First-principles data

Compound, Symmetry, System, Method, Remark, Surface energy per unit area [J m-2]
LiMnF4, "P2_1/c, #14", "(010) surface plane, 11.6 Å film", r2SCAN+rVV10, doubtful: it includes the strain energy of another functional's geometry, 0.62
Ba2TaAs3, "Cmcm, #63", "(100) surface plane, 6.4 Å film", DFT-r2SCAN, -, 0.64